Calculated properties

amorphous Zr51Al28Si21 | r2SCAN (remark: a learned potential made the glass) | harmonic heat capacity at 100 K 0.219 J g⁻¹ K⁻¹ | harmonic heat capacity at 150 K 0.297 J g⁻¹ K⁻¹ | harmonic heat capacity at 200 K 0.339 J g⁻¹ K⁻¹ | harmonic heat capacity at 250 K 0.363 J g⁻¹ K⁻¹ | harmonic heat capacity at room temperature 0.378 J g⁻¹ K⁻¹ | harmonic heat capacity at 400 K 0.394 J g⁻¹ K⁻¹
glassy zirconium hafnium oxynitride (Zr0.58Hf0.42O1.217N0.522) | r²SCAN+rVV10 (remark: a learned potential made the glass) | harmonic heat capacity at 500 K 0.395 J g⁻¹ K⁻¹ | harmonic heat capacity at 600 K 0.408 J g⁻¹ K⁻¹